triclinic CuMnO2 (P-1, #2), -1% uniaxial strain along [100]; DFT-PBEsol; net spin moment 0.00 μB per atom
K2MnCl4Br2 (I4/mmm), +2.4% uniaxial strain along [001]; PBEsol+SOC; net spin moment 0.33 μB per atom
Rh4NiCu5 (P3m1), -1% biaxial strain in the (0001) plane; HISS; net spin moment 0.48 μB per atom
LaCrC2 (Amm2), spins parallel; AM05; net spin moment 0.29 μB per atom
tetragonal Ta5Fe4Co (P4/mmm, #123); PBEsol+SOC; net spin moment 0.52 μB per atom
rhombohedral CrAl2Mo2C5 (R3m, #160); DFT-PBEsol; net spin moment 0.06 μB per atom
cubic Fe2MnPd (Fm-3m, #225), at 5 GPa; DFT-r2SCAN; net spin moment 2.49 μB per atom
tetragonal cobalt(III) oxyfluoride (P4_12_12, #92), on the lattice of TiOF; DFT-PBEsol; net spin moment 0.67 μB per atom
cubic MoRhCoCu (F-43m, #216); DFT-HSE06 (remark: not the ground state); net spin moment 0.27 μB per atom
Ti3Rh6Fe2Ir (C2/m); DFT-r2SCAN; net spin moment 0.69 μB per atom
triclinic C20H16Br4FeS8Se8 (P-1, #2); SCAN+rVV10; net spin moment 0.08 μB per atom
CuAu-type NiPt, +1.5% shear strain between [001] and [100]; DFT (LDA); net spin moment 0.36 μB per atom [lab value: unstrained NiPt (disordered, Fm-3m): saturation moment per atom 0.25 μB (disordered, vibrating sample magnetometer)]
γ-dinickel orthosilicate, at 10 GPa; HLE17; net spin moment 0.57 μB per atom
monoclinic Li2Ni2TeO6 (C2/m, #12); PBEsol+SOC (remark: not the ground state); net spin moment 0.36 μB per atom
rhombohedral Ru3Ni2 (R-3m, #166); DFT (LDA); net spin moment 0.12 μB per atom
ZrFeCo4 (F-43m), -3.6% biaxial strain in the (001) plane; DFT-HSE06; net spin moment 1.53 μB per atom
tetragonal PrRuSi (P4/nmm, #129); DFT-HSE06; net spin moment 0.81 μB per atom
KCrTeO6 (P312), at 5 GPa; DFT-PBEsol; net spin moment 0.11 μB per atom
orthorhombic Sc2MnTeO8 (Cmmm, #65), spins ferromagnetic; LDA+U; net spin moment 0.25 μB per atom
trigonal TlNiAlF6 (P312, #149), +3.6% biaxial strain in the (0001) plane, other dimensions held; RS-DDH; net spin moment 0.22 μB per atom
Y2TiAu6 (P6/mmm); mBEEF; net spin moment 0.19 μB per atom
orthorhombic La2NiO4 (Cmce, #64); DFT-PBEsol (remark: doubtful: it relaxed to a cell whose proportions differ from the given one's by over 8%); net spin moment 0.08 μB per atom
triclinic C12H12Br2Cl2CuN2 (P-1, #2), +1.5% biaxial strain in the (001) plane; r2SCAN+D4; net spin moment 0.03 μB per atom
monoclinic pentavanadium octasulfide (C2/m, #12), +1% biaxial strain in the (100) plane; DFT-PBEsol; net spin moment 0.12 μB per atom
orthorhombic PuCo2Si2 (Fmmm, #69), +2.25% uniaxial strain along [100]; DFT-r2SCAN; net spin moment 0.04 μB per atom
trigonal LiCrTe2 (P-3m1, #164), spins parallel; DFT-r2SCAN; net spin moment 0.75 μB per atom
GdYP2 (R-3m), -1.2% biaxial strain in the (0001) plane; DFT-r2SCAN; net spin moment 1.75 μB per atom
orthorhombic Li2FeGaF7 (Imma, #74); PBE+U; net spin moment 0.00 μB per atom
orthorhombic KMn2H7 (Cmmm, #65); TM; net spin moment 0.65 μB per atom
monoclinic MnFe6 (C2/m, #12), +1% uniaxial strain along [010]; DFT-HSE06 (remark: not the ground state; doubtful: it relaxed to a cell whose proportions differ from the given one's by over 8%); net spin moment 3.16 μB per atom
monoclinic MoTlOCl4 (C2, #5), +2% uniaxial strain along [001]; r2SCAN50; net spin moment 0.14 μB per atom
CrRh2Pb (I4/mmm), +2% biaxial strain in the (001) plane; DFT-r2SCAN; net spin moment 0.00 μB per atom